First-principles data

crystal, case, functional, remark, result
a Ga dangling bond (backed by three N) near the interface of SiO2 on the polar faces of GaN, "0.7 Å into the GaN from interface 1, the Ga face, (0001), of GaN against SiO2, total charge 0, reaction: among the atoms of Ga• + HF, a step that breaks Ga-O, Ga-F, Ga-O and O-H and forms Ga-F and H-H", HSE06, "one path at one site in one model; a more direct path may be much lower; an end point may not be fully relaxed; may include a change elsewhere in the stack; more than one step, with one saddle converged; not checked against measurements", reverse reaction barrier 0.95 eV
F-terminated Si(111) (one F per surface Si atom), "etch step (*Si)2SiF2 + H2O(g) → (*Si)SiF2(OH) + *SiH (H2O breaking the Si-Si back bond; once the site has reacted with 1 F2), 1.15 nm² slab model", HSE06-D3(BJ)//r²SCAN+rVV10 with a ωB97M-V cluster correction, r2SCAN+rVV10 missed its lab check on barriers; a higher saddle may lie on the way; an adsorbed atom starts beneath the surface; other bonds change too; the saddle covers only a later part of the step; the saddle covers only part of the step, reverse barrier height 1.55 eV